PBE run on Zr2TiN3 (space group P-3m1, no. 164) finished: volume per atom = 11 A^3/atom